First-principles data

Within AM05, Li18SbAs5 [P-62m] is found to have a cell volume per atom of 17 Å³ per atom.